{"compound": "ordered Mg0.2Zn0.8O", "space_group": "I-4, no. 82", "method": "MACE-MPA-0 (machine-learned potential)", "elastic stiffness constant C44 [GPa]": 66.09}
{"compound": "ordered InP0.2As0.8", "space_group": "R3m, no. 160", "method": "PET-OMat-S (machine-learned potential)", "elastic stiffness constant C44 [GPa]": 23.37, "Poisson's ratio from the Hill-averaged bulk and shear moduli": 0.272, "Vickers hardness predicted by an empirical model [GPa]": 4.052, "polycrystalline longitudinal sound velocity [km s⁻¹]": 4.065, "transverse wave speed cT in a polycrystalline solid [km s⁻¹]": 2.276, "Debye characteristic temperature from elastic data [K]": 245.5}
{"compound": "Cd3Hg3Se5Te", "space_group": "P3m1, no. 156", "method": "PET-OMAD-S (machine-learned potential)", "elastic stiffness constant C44 [GPa]": 11.52, "Poisson's ratio from the Hill-averaged bulk and shear moduli": 0.374}
{"compound": "Ba2Pt3O8", "space_group": "R-3m, no. 166", "method": "LDA", "elastic stiffness constant C44 [GPa]": 20.52, "highest Gamma-point phonon wavenumber of the calculated cell [cm-1]": 622.8, "Poisson's ratio from the Hill-averaged bulk and shear moduli": 0.388, "polycrystalline longitudinal sound velocity [km s⁻¹]": 4.509, "transverse wave speed cT in a polycrystalline solid [km s⁻¹]": 1.931, "Debye characteristic temperature from elastic data [K]": 262.3}
{"compound": "Fe3Co2Ni", "space_group": "P4/mmm, no. 123", "method": "MEAM (force field)", "elastic stiffness constant C44 [GPa]": 140.0, "Poisson's ratio from the Hill-averaged bulk and shear moduli": 0.353}
{"compound": "Li2HgI4", "space_group": "P-42m, no. 111", "method": "PET-OMat-S (machine-learned potential)", "elastic stiffness constant C44 [GPa]": 7.41, "highest Gamma-point phonon wavenumber of the calculated cell [cm-1]": 281.4, "Poisson's ratio from the Hill-averaged bulk and shear moduli": 0.312, "polycrystalline longitudinal sound velocity [km s⁻¹]": 1.929, "transverse wave speed cT in a polycrystalline solid [km s⁻¹]": 1.008, "Debye characteristic temperature from elastic data [K]": 99.43}
{"compound": "MgCdZn2S4", "space_group": "P3m1, no. 156", "method": "PET-MAD-S 1.6 (machine-learned potential)", "elastic stiffness constant C44 [GPa]": 19.11}
{"compound": "TaW2Mo2", "space_group": "I4/mmm, no. 139", "method": "SevenNet-0 (machine-learned potential)", "elastic stiffness constant C44 [GPa]": 16.33}
{"compound": "Sc2BiAlO6", "space_group": "R3", "method": "SevenNet-0 (machine-learned potential)", "elastic stiffness constant C44 [GPa]": 61.91, "Poisson's ratio from the Hill-averaged bulk and shear moduli": 0.324, "polycrystalline longitudinal sound velocity [km s⁻¹]": 6.362, "transverse wave speed cT in a polycrystalline solid [km s⁻¹]": 3.249, "Debye characteristic temperature from elastic data [K]": 471.4}
{"compound": "ScZnInO4", "space_group": "R3m", "method": "SevenNet-l3i5+D3(BJ) (machine-learned potential)", "elastic stiffness constant C44 [GPa]": 48.18, "Poisson's ratio from the Hill-averaged bulk and shear moduli": 0.346, "polycrystalline longitudinal sound velocity [km s⁻¹]": 6.284, "transverse wave speed cT in a polycrystalline solid [km s⁻¹]": 3.047, "Debye characteristic temperature from elastic data [K]": 435.3}
{"compound": "GaBP2", "space_group": "R3m, no. 160", "method": "r²SCAN", "elastic stiffness constant C44 [GPa]": 79.71}
{"compound": "Zn2NCl", "space_group": "P3m1", "method": "PET-OMAD-S+D3(BJ) (machine-learned potential)", "elastic stiffness constant C44 [GPa]": 3.97, "Poisson's ratio from the Hill-averaged bulk and shear moduli": 0.380}